Computed values

hexagonal CaMoN2 (space group P6_3/mmc, No. 194) | GGA-PBEsol | C44 168.5 GPa | Poisson's ratio ν_H in the Hill approximation 0.221 | longitudinal sound velocity v_l (polycrystalline) 8.567 km/s | polycrystalline transverse sound velocity 5.125 km/s | elastic Debye temperature θ_D 759.3 K
tetragonal MgZr2Al (space group I4/mmm, No. 139) | PET-MAD-S 1.6 (machine-learned potential) | C44 67.20 GPa | Poisson's ratio ν_H in the Hill approximation 0.297 | longitudinal sound velocity v_l (polycrystalline) 5.213 km/s | polycrystalline transverse sound velocity 2.801 km/s | elastic Debye temperature θ_D 340.3 K
rhombohedral Ge4S7Te (space group R3m, No. 160) | HSE | C44 23.85 GPa | Poisson's ratio ν_H in the Hill approximation 0.274 | longitudinal sound velocity v_l (polycrystalline) 4.685 km/s | polycrystalline transverse sound velocity 2.613 km/s | elastic Debye temperature θ_D 315.4 K
tetragonal MgIn2GeN4 (space group I-42m, No. 121) | PET-OMat-S (machine-learned potential) | C44 96.18 GPa | Poisson's ratio ν_H in the Hill approximation 0.280 | longitudinal sound velocity v_l (polycrystalline) 6.203 km/s | polycrystalline transverse sound velocity 3.427 km/s | elastic Debye temperature θ_D 471.5 K